First-principles data

FeInMn7Nb3 (No. 156) by r²SCAN => ΔHf -0.01 eV/atom
Tm3Cu4Sn4 (C2/m) by r²SCAN => electronic density of states N(EF) with SO coupling 0.21 per eV per atom
B2CeCrO6 (No. 148) by HSE => calculated band gap Eg 3.64 eV
Cu3GeO2(PO4)2 (P21/m) by r2SCAN shifted to the HSE06 gap => static index of refraction (electronic only) 1.79, electronic contribution to the dielectric constant 3.20, refractive index n (λ = 589 nm) 1.83, long-wavelength birefringence 0.100, birefringence Δn at 589 nm 0.116, Vd 29
Hf5Sn4 (P63/mcm) by r²SCAN (remark: metallic, and in good metals electrons carry most of the heat) => B/G ratio 1.72, longitudinal sound velocity 4.25 km/s, S-wave velocity VS 2.43 km/s, mean acoustic wave velocity 2.70 km/s, Debye temperature 289 K, minimum lattice contribution to the thermal conductivity 0.65 W m⁻¹ K⁻¹
Ga3Mg3Ru2 (No. 189) by r²SCAN => CIELAB lightness L* 76, color coordinate a* 2, CIE b* 6, chroma C* 6
HgCrSbCl6 (P312) by r2SCAN+U+rVV10 => ΔHf -0.95 eV/atom
Ga11La6O28Ta (No. 5) by r2SCAN shifted to the HSE06 gap => optical absorption edge at 1 μm⁻¹ (direct transitions only) 5.43 eV, calculated energy difference ΔE (absorption onset minus band gap) 0.12 eV, optical absorption edge at 10 μm⁻¹ (direct transitions only) 5.87 eV, 589 nm absorption coefficient due to k-conserving transitions 0.00 per μm, ideal solar cell efficiency η (thickness L = 0.5 μm, direct absorption) 0.0 %
Mg3NiIn (C2/m) by r²SCAN => per-atom electron population of the occupied Ni(3d) states 9.1, centroid of the occupied Ni 3d PDOS (EF = 0) -1.74 eV, per-atom electron population of the occupied In(5s) states 1.5, centroid of the occupied In 5s PDOS (EF = 0) -5.63 eV, per-atom electron population of the occupied In(5p) states 3.1, centroid of the occupied In 5p PDOS (EF = 0) -2.62 eV
La4RhSi (No. 15) by r²SCAN => absorption cross section per unit volume of a small sphere in water from 400 to 700 nm 16 μm²/μm³, absorption cross section per unit volume of a small sphere in water from 700 to 1350 nm 5.2 μm²/μm³
CaRh6SiSb3 (P-6m2) by r²SCAN => volume per atom 17.1 Å³ per atom
CuFr2H3 (No. 15) by r2SCAN shifted to the HSE06 gap => principal refractive index at 589 nm (9° from a) 2.01, refractive index at 589 nm approximately along c* 2.04, refractive index n along [010] at λ = 589 nm 2.04